Calculated properties

Crystal  Space group  System  Functional  Remark  Calculated band gap [eV]
ordered Ga0.2Al0.8P0.4Sb0.6  No. 160  (10-10) plane strained biaxially by -1.5%  PBEsol  doubtful: the gap is so narrow that the bands may be crossed or inverted  0.02
MgZnCl4  -  sheet  PBE  -  4.49